Computed values

[r²SCAN+rVV10] (2×1) phase of Cl-covered Si(001), neutral Pb atom on Si's site, 2.36 nm² supercell: average Pb-host bond distance d_avg (surface atomic layer) = 2.65 angstrom, average bond distance ⟨r⟩ to the surrounding host atoms for Pb in the second atomic plane = 2.62 angstrom, mean length of the Pb atom's bonds to the host (in the third atomic layer (between the dimer rows)) = 2.59 Å, mean length of the Pb atom's bonds to the host (in the third atomic layer (under a dimer row)) = 2.59 Å, mean length of the Pb atom's bonds to the host (in the fourth atomic layer (between the dimer rows)) = 2.60 Å, mean length of the Pb atom's bonds to the host (in the fourth atomic layer (under a dimer row)) = 2.56 Å